At the PBE0@PBE level, Ge1 Rb2 Se3 (space group #12) shows a calculated direct band gap of 3.238 eV.